1. ScIn2N3 in #156: PET-MAD-S 1.6 (machine-learned potential) bulk modulus 135 GPa
2. Al2Ga2TeSe2S in #6: PET-MAD-S 1.6+D3(BJ) (machine-learned potential) bulk modulus 29 GPa